Simulation summary

formula & symmetry & case & functional & maximum atomic displacement in the host lattice [Å] \\
\hline
orthorhombic Hf$_3$NbO$_8$ & Pmm2, #25 & point defect $\mathrm{V_{O}}$[0] (site 6 of 6), 24 atoms per supercell & PBE & 0.108 \\